First-principles data

## silicon-I, Ge–Au complex (Ge_Si–Au_Si), charge 0, spin 3/2, about C3v symmetry, nucleus: Si with 4 Si at 2.36 Å, 5.94 Å from the atom with the most spin, mean of 6 alike
DD-PBE0 on HSE06 geometries results
remark: the ground state is unsure; the isotropic part lacks core polarization
isotropic ²⁹Si hyperfine coupling a: -7.08 MHz
axial ²⁹Si hyperfine coupling b (A∥ = a + 2b): -1.52 MHz

## 4H-silicon carbide, complex of a vanadium-on-Si substitution and a Ga-on-Si substitution, 4H polytype, charge -1, spin 1/2, on the hexagonal site of Si and the quasi-cubic site of Si, about Cs symmetry, nucleus: Si with 4 C at 1.86 to 1.89 Å, 3.1 Å from the atom with the most spin, mean of 4 alike
r2SCAN on HSE06 geometries results
remark: the isotropic part lacks core polarization
isotropic ²⁹Si hyperfine coupling a: -32.8 MHz
axial ²⁹Si hyperfine coupling b (A∥ = a + 2b): -1.63 MHz